Compound	Symmetry	Case	Theory	⁵⁷Fe Mössbauer isomer shift δ [mm/s]
Zn2Fe7O12	I41/amd	element: Fe	r2SCAN, calibrated	0.54